Q: What does DFT-r2SCAN give for the (11-20) surface of SrMgAu$_2$Ge$_2$ (P-3m1) (film thickness 4.4 Å)?
A: The γ$_{surf}$ is 0.84 J/m².

Q: What does DFT (LDA) give for the (100) surface of Ti$_2$WB$_2$ (P4/mbm) (film thickness 9.0 Å)?
A: The E$_{vac}$ − E$_F$ is 4.12 eV.